r²SCAN+rVV10 run on clean Cu(111) surface, HfCl4 adsorbed on a full inhibitor layer of butanethiol (bound by BuSH → C4H9S* + ½ H2; 6.1 per nm²), simulation cell cross-section 1.48 nm² finished: shortest distance from the molecule's Hf to an inhibitor's H = 2.91 Å, height of the precursor Hf atom above the topmost heavy atom of the undisturbed layer = 3.7 Å, adsorbate net charge from Bader analysis = -0.02 e